Simulation summary

With WC, we obtain for orthorhombic Cu<sub>2</sub>HgPbS<sub>2</sub>Te<sub>2</sub> (Fmm2) a density of states within about 0.2 eV of the Fermi energy of 0.401 states/eV per atom.

With r2SCAN, we obtain for trigonal BaO<sub>6</sub>RhSi (P312) a min. optical phonon freq. at Γ (imag. as negative) of 92.76 cm^-1.

Calculations on tetragonal ordered CoNiAs<sub>0.25</sub>P<sub>0.75</sub> (I4mm) with r2SCAN yield a min. optical phonon freq. at Γ (imag. as negative) of 36.09 cm^-1.

Calculations on monoclinic AuCuRb<sub>2</sub>Se<sub>2</sub> (C2/m) with PET-OMAD-S (machine-learned potential) yield an E<sub>f</sub> of -0.67 eV atom⁻¹.

Calculations on cubic GaPd<sub>2</sub>Zr (Fm-3m) with r2SCAN yield a density of states within about 0.2 eV of the Fermi energy of 0.639 states/eV per atom and an average v<sub>F</sub> of 4.072 10⁵ m/s.

With r2SCAN, we obtain for monoclinic ordered Sc<sub>3</sub>Al<sub>0.5</sub>Ga<sub>0.5</sub>Si<sub>2</sub> (C2/m) (biaxially strained by +0.8% in the (001) plane) an a-axis length of 5.643 Å, a lattice parameter b of 14.44 Å, a c-axis lattice parameter of 5.587 Å, a mass per unit volume of 3.497 g/cc, a nearest-neighbor distance averaged over all atoms of 2.749 Å and a minimum distance from Al to its nearest neighbors of 2.709 Å.

Calculations on orthorhombic monobromosilane (SiH<sub>3</sub>Br) (Cmc2<sub>1</sub>) (at a pressure of 2 GPa) with evGW@r2SCAN yield a calculated minimum direct band gap of 8.185 eV.

Calculations on tetragonal CuHg<sub>5</sub> (P4/mmm) with optB88-vdW yield a density of states within about 0.2 eV of the Fermi energy of 0.332 states/eV per atom.

With rVV10, we obtain for monoclinic ordered YInSe<sub>2.5</sub>S<sub>0.5</sub> (Cm) a calculated band gap of 0.36 eV.

With r2SCAN, we obtain for rhombohedral Al<sub>5</sub>In<sub>2</sub>P<sub>7</sub> (R3m) an a-axis length of 3.957 Å, a c-axis lattice parameter of 68.00 Å, a mass per unit volume of 3.142 g/cc and a nearest-neighbor distance averaged over all atoms of 2.389 Å.

With revTPSS, we obtain for Pd3In (R-3m) a density of states within about 0.4 eV of the Fermi energy of 0.787 states/eV per atom.

With HSE06, we obtain for orthorhombic ordered Zn<sub>0.25</sub>Hg<sub>0.75</sub>Se<sub>0.5</sub>Te<sub>0.5</sub> (Cmm2) (lattice fixed to that of CdHg<sub>3</sub>Se<sub>2</sub>Te<sub>2</sub>) a calculated minimum direct band gap of 0.237 eV.